When the (110) Mg2ZnN2 surface (space group I4/mmm) (8.8 Å film) is calculated with LDA (remark: doubtful: the cell isn't fully relaxed), the calculated smallest direct gap is 1.036 eV.
When the (100) surface of CsRbPdSe2 (space group Imm2) (15.3 Å film) is calculated with r²SCAN (remark: doubtful: the gap is so narrow that the bands may be crossed or inverted), the calculated smallest direct gap is 0.382 eV.
When the (010) Ga3Al2P2Sb3 surface (space group Cm) (4.1 Å film) is calculated with HSE, the calculated smallest direct gap is 2.161 eV.
We ran TASK on the (100) surface of Al3AsSb2 (space group I-4m2) (8.5 Å film) and found that its calculated smallest direct gap is 1.985 eV.
When InGaSSe (space group Pmn21) is calculated with HSE, the calculated smallest direct gap is 2.276 eV.
We ran HSE03+SOC on a sheet of HfTeSe4 (space group C2/m) (3 layers) and found that its calculated smallest direct gap is 0.936 eV and its hole mass (harmonic mean over directions) is 0.184 m_e.
We ran evGW0@r2SCAN on BaCaPb (space group P4/nmm) and found that its calculated smallest direct gap is 0.911 eV.
When a sheet of gray arsenic (1 layer) is calculated with HSEsol, the calculated smallest direct gap is 2.802 eV. In experiments on bulk As (black arsenic, Cmce), the band gap is 0.3 eV (direct, bulk).
We ran HSE on the (010) LiSeAsS surface (space group Cm) (5.3 Å film) and found that its calculated smallest direct gap is 1.775 eV.
When the (010) Rb2PdO2 surface (space group Cmc21) (16.8 Å film) is calculated with HSE, the calculated smallest direct gap is 1.312 eV.
We ran HSEsol+SOC on the (101) surface of RaZnPF (space group P4/nmm) (7.6 Å film) and found that its calculated smallest direct gap is 1.784 eV.
We ran HSE on SrPtWO6 (space group P312) and found that its calculated smallest direct gap is 3.529 eV and its hole mass (harmonic mean over directions) is 1.480 m_e.